Crystal  Space group  System  Functional  Remark  Formation energy [eV]
La2PtZnGe2  P-6m2  neutral Ge vacancy (next to 3 Pt), 24-atom cell, from the pure elements  DFT-PBEsol  -  2.58
rhombohedral Y$_{2}$Sc$_{3}$N$_{5}$  No. 166  neutral native yttrium interstitial, 30-atom cell, from the pure elements  DFT-PBEsol  -  7.57
monoclinic Cu$_{2}$H  No. 12  neutral interstitial boron, 36-atom cell, H-rich  DFT (r2SCAN)  -  2.06
RuAl2  I4/mmm  neutral Al vacancy, 27-atom cell, Al-rich  DFT-PBEsol  -  2.82
tetragonal Pb$_{6}$SnSe$_{7}$  No. 139  neutral native lead interstitial, 28-atom cell, from the pure elements  DFT-PBEsol  doubtful: it includes the strain energy of another functional's geometry  1.46
trigonal ZnCd$_{2}$Se$_{2}$Te  No. 156  neutral antisite zinc on the tellurium sublattice, 24-atom cell, from the pure elements  PBE+D3  doubtful: it includes the strain energy of another functional's geometry  3.45
orthorhombic MgAl$_{3}$B$_{8}$  No. 47  neutral aluminum vacancy defect (site 1 of 2), 48-atom cell, from the pure elements  DFT (r2SCAN)  doubtful  0.54
trigonal ordered In$_{0.5}$Al$_{0.5}$N  No. 156  neutral indium vacancy defect (site 1 of 3), 36-atom cell, from the pure elements  PET-OMat-S (machine-learned potential)  -  5.87
trigonal In$_{2}$AlN$_{3}$  No. 156  neutral nitrogen vacancy defect (next to 3 Al and 1 In), 24-atom cell, from the pure elements  PET-OMat-S (machine-learned potential)  -  2.81
rock-salt CaSe  No. 225  neutral native selenium interstitial, 32-atom cell, Se-rich  SevenNet-l3i5 (machine-learned potential)  doubtful  2.04
monoclinic Ni$_{3}$Al$_{5}$  No. 12  neutral aluminum vacancy defect (next to 7 Al and 5 Ni), 32-atom cell, Al-rich  PET-OMAD-S (machine-learned potential)  -  1.44
Ti4ZnSnN2  P-6m2  neutral Zn-on-Sn antisite, 32-atom cell, from the pure elements  MACE-MPA-0 (machine-learned potential)  -  -0.05
L11 PtPd  R-3m  neutral Pd vacancy, 32-atom cell, Pd-rich  PET-OMat-S (machine-learned potential)  -  0.86
monoclinic ordered Ga$_{0.4}$Al$_{0.6}$As  No. 8  neutral interstitial fluorine, 30-atom cell, from the pure elements  rSCAN  doubtful: it includes the strain energy of another functional's geometry  -2.41
monoclinic BiSb$_{3}$SeTe$_{5}$  No. 8  neutral interstitial lithium, 30-atom cell, from the pure elements  vdW-DF-C09  doubtful: it includes the strain energy of another functional's geometry  -0.60
trigonal ordered In$_{0.25}$Ga$_{0.75}$Se$_{0.5}$S$_{0.5}$  No. 156  neutral selenium vacancy defect (site 2 of 2), 32-atom cell, from the pure elements  SevenNet-0+D3(BJ) (machine-learned potential)  -  2.31
tetragonal ordered CuIn$_{0.5}$Al$_{0.5}$Se$_{2}$  No. 82  neutral antisite aluminum on the copper sublattice (site 2 of 2), 32-atom cell, from the pure elements  DFT-PBEsol  -  1.28
Cs2CdPbF6  Fm-3m  neutral Cs vacancy, 40-atom cell, from the pure elements  MACE-MPA-0 (machine-learned potential)  -  3.50
orthorhombic ordered TiTa$_{0.5}$Nb$_{0.5}$Al$_{6}$  No. 47  neutral antisite tantalum on the titanium sublattice, 32-atom cell, from the pure elements  DFT (r2SCAN)  -  0.22
PtNiSi2  Pmc21  neutral Ni vacancy, 32-atom cell, from the pure elements  r2SCAN+rVV10  -  1.91
Cd3SSe2  I-4m2  neutral Cd interstitial, 30-atom cell, from the pure elements  DFT-PBE  doubtful: it includes the strain energy of another functional's geometry  2.33
hexagonal CaIn$_{2}$  No. 194  neutral calcium vacancy defect, 36-atom cell, In-rich  DFT-PBEsol  -  0.43
cubic InN  -  neutral indium vacancy defect, 32-atom cell, In-rich  DFT-PBEsol  -  6.51
CdZnO2  P3m1  neutral Zn vacancy (site 1 of 2), 32-atom cell, from the pure elements  PET-OMat-S (machine-learned potential)  -  5.47
SnSb$_{2}$Te$_{4}$  -  neutral antisite antimony on the tin sublattice in a sheet, 28-atom cell, from the pure elements  DFT-PBE  -  0.91
MgCdSn2O6  R3  neutral Mg interstitial, 40-atom cell, from the pure elements  revPBE+D3(BJ)  doubtful: it includes the strain energy of another functional's geometry  -0.05
trigonal ordered Cd$_{0.5}$Zn$_{0.5}$S  No. 156  neutral sulfur vacancy defect (next to 3 Cd and 1 Zn), 36-atom cell, from the pure elements  DFT-PBE  -  2.00
orthorhombic ordered W$_{0.25}$Mo$_{0.75}$SeTe  No. 44  neutral selenium vacancy defect (next to 1 Mo and 2 W), 24-atom cell, from the pure elements  rVV10  -  2.95
LiNbF6  R-3  neutral Li vacancy, 32-atom cell, from the pure elements  SevenNet-l3i5 (machine-learned potential)  doubtful  6.88
cubic ordered Si$_{0.875}$Ge$_{0.125}$  No. 215  neutral germanium vacancy defect, 32-atom cell, Si-rich  DFT (LDA)  doubtful: it includes the strain energy of another functional's geometry  3.96
rhombohedral PbSnSTe  No. 160  neutral antisite tin on the sulfur sublattice, 28-atom cell, from the pure elements  DFT (r2SCAN)  doubtful: it includes the strain energy of another functional's geometry  2.04
In2GaNAs2  P3m1  neutral N-on-As antisite (next to 4 In), 24-atom cell, from the pure elements  DFT-PBEsol  -  0.25